We ran LAK on D022 NbAl3 (r2SCAN-relaxed structure) and found that its ρ₀λ product along a (constant mean free path approximation) is 94.5 ×10⁻¹⁶ Ω m², its ρλ along the c axis at constant λ is 60.4 ×10⁻¹⁶ Ω m² and its resistivity times electron mean free path (same λ for all states, from the directional mean of the conductivity) is 79.6 ×10⁻¹⁶ Ω m².

We ran DD-PBE0 on HSE06 geometries on interstitial O in hexagonal La2O3 in P-3m1 (charge +1, spin 1/2, about Ci symmetry, nucleus: La with 7 O at 2.29 to 2.73 Å, 2.58 Å from the atom with the most spin, mean of 2 alike) (remark: this charge is never the stable one; the isotropic part lacks core polarization) and found that its ¹³⁹La isotropic hyperfine coupling constant is -6.83 MHz and its ¹³⁹La dipolar hyperfine term A_dip (A∥ = A_iso + 2A_dip) is 1.81 MHz.

We ran r2SCAN-D4//ωB97X-D3(BJ) on the reaction SiCl2(AsH3)(g) → SiCl2(g) + AsH3(g) (remark: not checked against measurements) and found that its bond cleavage energy at 0 K is 0.26 eV.

We ran PBE0-D3(BJ)//ωB97X-D3(BJ) on the gas-phase dissociation V(O)Me → VMe + O (remark: not checked against measurements) and found that its bond cleavage energy at 0 K is 6.14 eV.

We ran B3LYP-D4/C-PCM with no outer waters on aqueous [Au(C3H4N2)(OH)] (linear, singlet, ligand bound by 1 ring N, protonated at ring N; ligand, in any protonation state: pyrazole) and found that its N-H bond distance (most positive H) is 1.019 angstrom, its zero-point energy is 225.0 kJ mol⁻¹ and its number of atoms directly bonded to the gold atom is 2.

We ran one-shot HSE06 on r2SCAN+rVV10 orbitals and geometries on a free-standing (100) film of 6 cation layers cut from β (C2/m) Ga2O3 (indexed on a 12.2 × 3.0 × 5.8 Å cell, 2×1 cell, with 1 NH3 taken up on each face per 35 Å² cell) (remark: not checked against measurements; sensitive to the arrangement of H; the k-mesh can miss a band edge) and found that its average ionization potential of the two surfaces is 5.54 eV, its E_ea averaged over the two sides is 1.48 eV and its calculated energy band gap (counting any surface states) is 4.07 eV.

We ran r2SCAN+rVV10//rev-vdW-DF2 on H2 on Cp-precovered Ru(0001) (1.3 Cp/nm²) (surface cell area 1.59 nm²) (remark: the same calculation in rev-vdW-DF2 missed its lab check on clean surfaces; it may split as it lands; the clean surface's cell may differ in width) and found that its shift in adsorption energy vs. the clean surface (positive if weaker) is 0.04 eV.

When the reaction Si-H* + SiH3(NiPr2) → Si-SiH3* + HNiPr2 (ligand exchange on a hydrogen-ended surface) on silicon (100)-(2×1) surface, dimer dangling bonds each saturated by one H (1.18 nm² surface cell) is calculated with transition-state theory on r2SCAN+rVV10 (remark: not checked against measurements), the lg(k/s⁻¹), adsorbed state → TS, at 100 °C is -2.0, the lg(k/s⁻¹), adsorbed state → TS, at 200 °C is 1.0, the lg(k/s⁻¹), adsorbed state → TS, at 300 °C is 3.0 and the lg(k/s⁻¹), adsorbed state → TS, at 400 °C is 4.3.

We ran r2SCAN+rVV10 on the band of the bend of OH bonded to two Al (the 3rd highest in wavenumber of 3 such; 2 modes per cell) at the reacting site before the step O-H* + O-HfCl3* → (O)2HfCl2* + HCl (earlier: HfCl4 binds at O-H and loses Cl as HCl) on hydroxylated α-Al2O3(0001), with 15.3 bridging OH per nm² (1.4 nm² cell) (remark: such values missed their lab check in r2SCAN+rVV10; less sure, as it couples to atoms that were held) and found that its min. harmonic freq. in the band is 789 cm-1 and its ω_harm (highest mode of the band) is 804 cm-1.

We ran a collision-limit estimate on r2SCAN-D4//PBE0-D3(BJ) on the gas-phase reaction CoCp(CO)(PEt3) → CoCp(CO) + PEt3 (remark: not checked against measurements) and found that its upper limit of log10 k∞ (k∞ in s⁻¹) at 200 °C is 0.3, its upper limit of log10 k∞ (k∞ in s⁻¹) at 300 °C is 3.9 and its upper limit of log10 k∞ (k∞ in s⁻¹) at 400 °C is 6.4.

We ran hybrid DFT (HSE06) on N at the O position (N_{O}) in low quartz (SiO2) (most favourable atomic arrangement for each defect charge) (remark: energies and stresses disagree on it; not checked against measurements) and found that its pressure coefficient of the (0/-1) charge transition level with respect to the valence band edge is 8 meV/GPa and its d(E_C − E_T)/dp, 0/-1 level is 97 meV/GPa.

When the etch step *Ga + *OH + HCl(g) → *Ga-Cl + H2O(g) (HCl turning OH into H2O) on GaN(0001) surface with 3/4 ML OH and 1/4 ML H2O atop the surface Ga atoms (1.05 nm² surface cell) is calculated with r2SCAN+rVV10 (remark: other bonds change too; the polar slab has an unscreened field; the surface is metastable, as it has a lower form), the Ga-Cl distance in the product between the atoms that were meant to bond is 3.83 Å.

We ran PBE0-D3(BJ)//ωB97X-D3(BJ) on dissociative electron attachment to gas-phase GeH2FCl yielding Cl⁻ and GeH2F (remark: not checked against measurements) and found that its reaction threshold energy from thermochemistry at 0 K is 0.63 eV.

When the reaction In (adatom) + Si (top layer) → In (top layer) + Si (adatom) (an adatom's exchange into the top layer) on clean Si(001)-2×1, strained by −3.0% in its plane (2.22 nm² cell) is calculated with r2SCAN+rVV10 (remark: not checked against measurements), the reaction energy (negative = exothermic) is 1.17 eV.

We ran scalar-relativistic CCSD(T) on an isolated pair of neutral P and Cu atoms (lowest electronic state found, spin-unrestricted) (remark: unlike r2SCAN's) and found that its difference between the numbers of majority- and minority-spin electrons at 0.8 Å is 0.00.

We ran ωB97M-V//ωB97X-D3(BJ) on gaseous MoOCl(OtBu) (name: (tert-butoxo)chlorooxomolybdenum) and found that its weight of Mo-centered 4d orbitals in the relaxed anion's excess-electron orbital is 71 %, its weight of Mo-centered 5s orbitals in the relaxed anion's excess-electron orbital is 24 % and its rms radius of the added electron's orbital at the anion equilibrium geometry is 1.6 angstrom.